amorphous Al2O3 with 7.2 OH per nm², carrying the product of O-H* + Ru(EtCp)2 → O-Ru(EtCp)* + EtCpH, reaction Ru(EtCp)* + H2 → RuH* + EtCpH, 1.11 nm² cell
functional: rev-vdW-DF2//r²SCAN+rVV10
remark: not checked against measurements; a lower path may exist; a structure isn't fully relaxed; one patch of a glass that a learned potential made; the reference surface relaxed to a lower form; the slab has a lower form
transition-state energy (relative to the separated reactants): 1.09 eV